At the r2SCAN level, ordered Zr1.5Ti0.5Sb in Immm, orthorhombic shows a volume of 21.7 Å³ per atom. According to r2SCAN+U, Bi2CuPtO6 in P2_1/c, monoclinic has a volume of 13.0 Å³ per atom. According to r2SCAN, CaPd4CuGa2 in R-3m, rhombohedral has a volume of 16.6 Å³ per atom. At the r2SCAN level, LaMg2PtSn in I4mm shows a volume of 23.9 Å³ per atom.